DFT results

PuHg2 [P6/mmm] was studied in HSE, where its maximum local magnetic moment equals 5.51 μB and its volume magnetization μ0M equals 0.00 T. tetragonal Be4UN4 [I4/m] was studied in r²SCAN, where its maximum local magnetic moment equals 1.60 μB, its volume magnetization μ0M equals 0.00 T and its lowest energy among non-FM spin configurations, referenced to FM equals -12 meV per magnetic atom.